monoclinic Mo7Hf (C2/m), (011) face | r²SCAN | work function: 4.46 eV
orthorhombic AlFe4B4 (Immm), (121) face | r²SCAN | work function: 4.90 eV
orthorhombic GaZrGe2 (Cmcm), (021) face | r²SCAN | work function: 4.30 eV
tetragonal TiRh2Ge (I4/mmm), (102) face | r²SCAN | work function: 3.91 eV